DFT results

| crystal | symmetry | case | theory | remark | magnetic moment [μB/atom] | lab value |
|---|---|---|---|---|---|---|
| NaPVO4 | I-4 | in the unit cell of NaBVO4 | r2SCAN | - | 0.4 | - |
| VO2 (vanadium dioxide) | P6_3/mmc | - | PBEsol | - | 0.2 | - |
| ScCoPtAg | Pmmm | - | r2SCAN | - | 0.3 | - |
| CrTiSi2C4 | P3m1 | - | BLYP | - | 0.2 | - |
| NdInOSe2 | P4/nmm | - | r2SCAN | - | 0.6 | - |
| FeMoAl | P-3m1 | - | WC | not the ground state | 0.6 | - |
| Ba2VO4 | I4/mmm | +3% (100) biaxial strain, out-of-plane dimension fixed | r2SCAN | - | 0.1 | - |
| Ca2VO4 | Fd-3m | - | PBEsol | - | 0.1 | - |
| YMoGe | P4/nmm | - | HSE06 | - | 0.2 | - |
| AuNi3 | Pm-3m | - | LDA | - | 0.4 | Ni0.75Au0.25 (alloy, Fm-3m): saturation moment per atom 0.32 μB (quenched solid solution, from saturation magnetisation extrapolated to 0 K) |
| KRhF6 | R-3 | under 20 GPa pressure | LDA | - | 0.2 | - |
| SrVF6 | R-3m | (11-20)-plane biaxial strain: -1% | revTPSS | - | 0.1 | - |
| ZrPtCoZn | I-4m2 | - | TPSS | - | 0.3 | - |
| full-Heusler MnCo2Sn | - | uniaxial strain ∥ [110]: -3% | PBEsol | - | 1.3 | unstrained MnCo2Sn (Fm-3m): saturation moment per atom 1.27 μB |
| MoAg8 | I4/mmm | - | LDA | doubtful: the run may have ended in a false, metastable or unconverged electronic or spin state | 0.0 | - |
| Rb2MoCl4Br2 | I4/mmm | - | BEEF-vdW | - | 0.2 | - |